DFT results

rhombohedral RaGa2Br6 (R3), two-dimensional structure, thickness of 4 layers by r2SCAN+D3(BJ) -> cleavage energy Ecl 0.15 J/m²
monoclinic Mg2Pd4Sn3 (C2/m) by PBEsol -> lowest optical-branch frequency at the BZ center (negative for an imaginary mode) 49.96 cm-1
trigonal HfPd2P2 (P-3m1), (11-20) face, t_film = 3.9 Å by LDA -> work function Φ 5.09 eV
tetragonal Sr2ZnTe2F2 (P-4m2), oxygen replacing fluorine (O_F) (site 2 of 2), 1/8 substitution by HSE06 (remark: doubtful: it includes the strain energy of another functional's geometry) -> substitution energy 2.71 eV
tetragonal Pt5NiGeSi2 (I-4m2), (100) face, t_film = 5.8 Å by HSE06 -> calculated band gap 0.00 eV
monoclinic Bi3Te2Se2 (C2/m) by PET-OMAD-S (machine-learned potential) -> volume per atom 31.8 Å³ per atom
B2 WMo (Pm-3m), neutral W vacancy, 32-atom cell by PBEsol -> DOS near EF (about ±0.4 eV) 0.553 states/eV per atom
tetragonal SrPd4Si4 (I4/m), (101) face, t_film = 8.0 Å by r2SCAN+rVV10 -> DOS near EF (about ±0.2 eV) 0.344 states/eV per atom
tetragonal Nb5Cr4Fe (P4/mmm), (110) face, t_film = 8.6 Å by HSE03 -> calculated band gap 0.00 eV
orthorhombic SnGe6Se3S2Te2 (Imm2) by PBEsol -> enthalpy of formation -0.20 eV/atom
PtPdNi2, (11-20) film, about 8 Å thick, with Fe for the outermost Pd by HSE06 -> calculated band gap 0.00 eV
cubic NaBa2RuO6 (Fm-3m) by SevenNet-l3i5 (machine-learned potential) -> shear modulus (VRH average) 35.63 GPa, polycrystalline Young's modulus (Hill) 93.52 GPa, elastic modulus C11 129.9 GPa, elastic modulus C12 59.68 GPa, elastic modulus C44 35.97 GPa, VRH Poisson's ratio 0.312